Simulation summary

r²SCAN+D3(BJ)-ATM predicts that AgGaSe2O8 (#12) (under biaxial strain of -3% in the (001) plane, other dimensions fixed) (remark: without LO-TO splitting) has a top optical phonon of 978 cm-1.